Calculated properties

Crystal  Case  Theory  Remark  Result
V_O in a-In-Ga-Zn-O (In:Ga:Zn = 4:1:1)  174-atom model no. 6, E_F = E_CBM, chemical potential from ½O₂  DFT-HSE06  a learned potential made the glass; not checked against measurements  formation energy E^f[X^q] of the lowest-energy site, q = +2 1.60 eV; formation energy E^f[X^q] of the lowest-energy site, q = 0 2.18 eV
V_O in amorphous In-Zn-O (In:Zn = 2:1 at. ratio)  168-atom model no. 5, E_F = E_CBM, chemical potential from ½O₂  DD-PBE0  a learned potential made the glass; not checked against measurements; corrected for the glass's own relaxation  formation energy E^f[X^q] of the lowest-energy site, q = +2 1.85 eV
a-In-Ga-Zn-O (In:Ga:Zn = 3:2:1) containing an H_i defect  174-atom model no. 3, E_F = E_CBM, chemical potential from ½H₂  DFT-r2SCAN  a learned potential made the glass; not checked against measurements  formation energy E^f[X^q] of the lowest-energy site, q = +1 -1.33 eV; E_form at the most stable site (q = -1, hydride only for q = -1) 1.21 eV
interstitial H in amorphous Ga-Zn oxide (Ga:Zn = 2:1)  168-atom sample no. 8, Fermi level at the conduction band minimum, against ½H2  DFT-r2SCAN  a learned potential made the glass; not checked against measurements  formation energy E^f[X^q] of the lowest-energy site, q = +1 -0.48 eV; E_form at the most stable site (q = -1, hydride only for q = -1) 0.14 eV
hydrogen interstitial defect in a-In-Zn-O, In/Zn = 5/1  174-atom model no. 3, E_F = E_CBM, chemical potential from ½H₂  DD-PBE0  a learned potential made the glass; not checked against measurements  formation energy E^f[X^q] of the lowest-energy site, q = +1 -1.42 eV; E_form at the most stable site (q = -1, hydride only for q = -1) 0.53 eV
a-In-Ga-Zn-O (In:Ga:Zn = 5:1:6) containing an H_i defect  sample average, E_F set to the CBM, μ = ½E(H₂)  HSE06 (relaxed in HSE06)  a learned potential made the glass; not checked against measurements  formation energy E^f[X^q] of the lowest-energy site, q = +1 -1.16 eV; E_form at the most stable site (q = -1, hydride only for q = -1) 0.76 eV
an O vacancy in amorphous InGaZnO4 (cooled at 3 K/ps)  168-atom sample no. 3, Fermi level at the conduction band minimum, against ½O2  HSE06 (relaxed in HSE06)  a learned potential made the glass; not checked against measurements  formation energy E^f[X^q] of the lowest-energy site, q = +2 2.18 eV; formation energy E^f[X^q] of the lowest-energy site, q = 0 2.39 eV
a-In-Ga-Zn-O (In:Ga:Zn = 1:1:4) containing an H_i defect  156-atom model no. 5, E_F = E_CBM, chemical potential from ½H₂  HISS  a learned potential made the glass; not checked against measurements; includes a lasting rearrangement of the glass  formation energy of a hydroxyl with two nearby trapped electrons at the most stable site in charge state -1 -0.14 eV
a-In-Ga-Zn-O (In:Ga:Zn = 1:3:2) containing an H_i defect  168-atom model no. 3, E_F = E_CBM, chemical potential from ½H₂  DD-PBE0  a learned potential made the glass; not checked against measurements  formation energy E^f[X^q] of the lowest-energy site, q = +1 -0.55 eV; E_form at the most stable site (q = -1, hydride only for q = -1) 0.21 eV; formation energy of a hydroxyl with two nearby trapped electrons at the most stable site in charge state -1 -0.35 eV
V_O in amorphous Ga-Zn-O (Ga:Zn = 1:2 at. ratio)  156-atom model no. 5, E_F = E_CBM, chemical potential from ½O₂  DD-PBE0  a learned potential made the glass; not checked against measurements  formation energy E^f[X^q] of the lowest-energy site, q = +2 4.36 eV; formation energy E^f[X^q] of the lowest-energy site, q = 0 3.06 eV
interstitial H in amorphous Ga-Zn oxide (Ga:Zn = 1:1)  mean over samples, Fermi level at the conduction band minimum, against ½H2  DD-PBE0  a learned potential made the glass; not checked against measurements  formation energy E^f[X^q] of the lowest-energy site, q = +1 0.07 eV; E_form at the most stable site (q = -1, hydride only for q = -1) -0.50 eV
interstitial H in amorphous In-Ga-Zn oxide (In:Ga:Zn = 3:1:2)  168-atom sample no. 2, Fermi level at the conduction band minimum, against ½H2  DD-PBE0  a learned potential made the glass; not checked against measurements  formation energy E^f[X^q] of the lowest-energy site, q = +1 -1.15 eV; E_form at the most stable site (q = -1, hydride only for q = -1) 0.24 eV
a-In-Ga-Zn-O (In:Ga:Zn = 1:3:6) containing an H_i defect  154-atom model no. 1, E_F = E_CBM, chemical potential from ½H₂  DFT-HSE06  a learned potential made the glass; not checked against measurements  formation energy E^f[X^q] of the lowest-energy site, q = +1 -0.88 eV; E_form at the most stable site (q = -1, hydride only for q = -1) -0.17 eV; formation energy of a hydroxyl with two nearby trapped electrons at the most stable site in charge state -1 -0.48 eV
a-In-Ga-Zn-O (In:Ga:Zn = 1:2:1) containing an H_i defect  171-atom model no. 8, E_F = E_CBM, chemical potential from ½H₂  DFT-HSE06  a learned potential made the glass; not checked against measurements  formation energy E^f[X^q] of the lowest-energy site, q = +1 -1.09 eV; E_form at the most stable site (q = -1, hydride only for q = -1) -0.16 eV
hydrogen interstitial defect in a-In-Zn-O, In/Zn = 1/3  153-atom model no. 4, E_F = E_CBM, chemical potential from ½H₂  DD-PBE0  a learned potential made the glass; not checked against measurements  formation energy E^f[X^q] of the lowest-energy site, q = +1 -0.63 eV; E_form at the most stable site (q = -1, hydride only for q = -1) 0.76 eV
a-In-Ga-Zn-O (In:Ga:Zn = 2:3:1) containing an H_i defect  174-atom model no. 4, E_F = E_CBM, chemical potential from ½H₂  DD-PBE0  a learned potential made the glass; not checked against measurements; includes a lasting rearrangement of the glass  formation energy of a hydroxyl with two nearby trapped electrons at the most stable site in charge state -1 -0.37 eV
interstitial H in amorphous In-Zn oxide (In:Zn = 1:1)  162-atom sample no. 7, Fermi level at the conduction band minimum, against ½H2  DD-PBE0  a learned potential made the glass; not checked against measurements; includes a lasting rearrangement of the glass  formation energy of a hydroxyl with two nearby trapped electrons at the most stable site in charge state -1 0.17 eV
V_O in amorphous In-Ga-O (In:Ga = 1:1 at. ratio)  180-atom model no. 4, E_F = E_CBM, chemical potential from ½O₂  DD-PBE0  a learned potential made the glass; not checked against measurements  formation energy E^f[X^q] of the lowest-energy site, q = 0 2.08 eV
a-In-Ga-Zn-O (In:Ga:Zn = 4:2:3) containing an H_i defect  sample average, E_F set to the CBM, μ = ½E(H₂)  DFT-r2SCAN  a learned potential made the glass; not checked against measurements  formation energy E^f[X^q] of the lowest-energy site, q = +1 -1.48 eV; E_form at the most stable site (q = -1, hydride only for q = -1) 0.74 eV
an O vacancy in amorphous In-Ga-Zn oxide (In:Ga:Zn = 2:1:2)  161-atom sample no. 7, Fermi level at the conduction band minimum, against ½O2  HISS  a learned potential made the glass; not checked against measurements  formation energy E^f[X^q] of the lowest-energy site, q = 0 2.42 eV
interstitial H in amorphous In-Ga-Zn oxide (In:Ga:Zn = 2:1:1)  171-atom sample no. 5, Fermi level at the conduction band minimum, against ½H2  DD-PBE0  a learned potential made the glass; not checked against measurements  formation energy E^f[X^q] of the lowest-energy site, q = +1 -1.08 eV; E_form at the most stable site (q = -1, hydride only for q = -1) 0.54 eV
a-In-Ga-Zn-O (In:Ga:Zn = 2:1:3) containing an H_i defect  162-atom model no. 5, E_F = E_CBM, chemical potential from ½H₂  DFT-HSE06  a learned potential made the glass; not checked against measurements  formation energy E^f[X^q] of the lowest-energy site, q = +1 -1.38 eV; E_form at the most stable site (q = -1, hydride only for q = -1) 0.53 eV; formation energy of a hydroxyl with two nearby trapped electrons at the most stable site in charge state -1 0.35 eV
hydrogen interstitial defect in a-In-Zn-O, In/Zn = 1/5  150-atom model no. 1, E_F = E_CBM, chemical potential from ½H₂  HISS  a learned potential made the glass; not checked against measurements  formation energy E^f[X^q] of the lowest-energy site, q = +1 -0.97 eV; E_form at the most stable site (q = -1, hydride only for q = -1) 0.42 eV; formation energy of a hydroxyl with two nearby trapped electrons at the most stable site in charge state -1 -0.02 eV
hydrogen interstitial defect in a-In-Zn-O, In/Zn = 1/2  156-atom model no. 7, E_F = E_CBM, chemical potential from ½H₂  DFT-HSE06  a learned potential made the glass; not checked against measurements  E_form at the most stable site (q = -1, hydride only for q = -1) 0.81 eV
V_O in amorphous Ga-Zn-O (Ga:Zn = 5:1 at. ratio)  174-atom model no. 7, E_F = E_CBM, chemical potential from ½O₂  HSE06 (relaxed in HSE06)  a learned potential made the glass; not checked against measurements  formation energy E^f[X^q] of the lowest-energy site, q = +2 3.77 eV; formation energy E^f[X^q] of the lowest-energy site, q = 0 2.95 eV
interstitial H in amorphous In-Sn-Zn oxide (In:Sn:Zn = 3:1:2)  145-atom sample no. 4, Fermi level at the conduction band minimum, against ½H2  DD-PBE0  a learned potential made the glass; not checked against measurements  formation energy E^f[X^q] of the lowest-energy site, q = +1 -0.87 eV; E_form at the most stable site (q = -1, hydride only for q = -1) 0.80 eV; formation energy of a hydroxyl with two nearby trapped electrons at the most stable site in charge state -1 -0.37 eV
V_O in amorphous In-Ga-O (In:Ga = 2:1 at. ratio)  180-atom model no. 5, E_F = E_CBM, chemical potential from ½O₂  DD-PBE0  a learned potential made the glass; not checked against measurements  formation energy E^f[X^q] of the lowest-energy site, q = 0 2.15 eV
interstitial H in non-crystalline In₂O₃  180-atom model no. 4, E_F = E_CBM, chemical potential from ½H₂  DFT-r2SCAN  a learned potential made the glass; not checked against measurements; the trap may ionise in a larger cell; includes a lasting rearrangement of the glass  formation energy of a hydroxyl with two nearby trapped electrons at the most stable site in charge state -1 0.27 eV
interstitial H in non-crystalline Ga₂O₃  180-atom model no. 2, E_F = E_CBM, chemical potential from ½H₂  HSE06 (relaxed in HSE06)  a learned potential made the glass; not checked against measurements; includes a lasting rearrangement of the glass  formation energy of a hydroxyl with two nearby trapped electrons at the most stable site in charge state -1 0.02 eV
V_O in amorphous In-Ga-O (In:Ga = 1:5 at. ratio)  180-atom model no. 1, E_F = E_CBM, chemical potential from ½O₂  DD-PBE0  a learned potential made the glass; not checked against measurements  formation energy E^f[X^q] of the lowest-energy site, q = +2 3.93 eV; formation energy E^f[X^q] of the lowest-energy site, q = 0 3.09 eV
hydrogen interstitial defect in a-Ga-Zn-O, Ga/Zn = 1/5  150-atom model no. 4, E_F = E_CBM, chemical potential from ½H₂  HSE06 (relaxed in HSE06)  a learned potential made the glass; not checked against measurements; includes a lasting rearrangement of the glass  formation energy of a hydroxyl with two nearby trapped electrons at the most stable site in charge state -1 0.12 eV
V_O in amorphous In-Ga-O (In:Ga = 3:1 at. ratio)  180-atom model no. 3, E_F = E_CBM, chemical potential from ½O₂  DFT-HSE06  a learned potential made the glass; not checked against measurements  formation energy E^f[X^q] of the lowest-energy site, q = +2 1.65 eV; formation energy E^f[X^q] of the lowest-energy site, q = 0 2.47 eV